Task: estimate the MS1 result for Sn5Ge4Si7 [Pm].
Answer: calculated gap between filled and empty levels 0.000 eV

Task: estimate the r²SCAN+D3(BJ)-ATM result for a substitutional aluminum impurity at the silicon site (AlSi) (next to 2 Ge and 2 Si) in Sn2Ge7Si3 [Cm] (with 11.1% aluminum).
Answer: calculated gap between filled and empty levels 0.000 eV

Q: What does DD-r²SCANH give for a neutral vacant aluminum site (VAl) (site 2 of 4) in In2Al4P5Sb [Cm] (36-atom simulation cell)?
A: The calculated gap between filled and empty levels is 0.721 eV, the net spin moment of the cell is 1 μB and the largest spin moment on one atom is 0.341 μB.

Q: What does DFT-HSE06 give for a substitutional nitrogen impurity at the oxygen site (NO) (site 2 of 3) in Bi3GaO6 [P21/c] (1 out of 24)?
A: The calculated gap between filled and empty levels is 1.473 eV, the net spin moment of the cell is 1 μB and the largest spin moment on one atom is 0.415 μB.